Computed values

Within DFT (LDA), SrHfO₃ perovskite (2 In_Hf + 1 O vacancy per 8 f.u.) (cell relaxed to zero stress, most favorable configuration found, in space group Pm, pseudocubic coordinate system with a ≤ b ≤ c) (remark: not checked against measurements; includes local shifts around the defects) is found to have an avg. Hf polar shift ∥ a of 0.000 Å, a polar displacement parallel to b averaged over hafnium sites of 0.022 Å, a c component of the average Hf polar displacement of 0.025 Å and an ionic contribution to the polarization based on formal charges of 3.0 μC/cm2.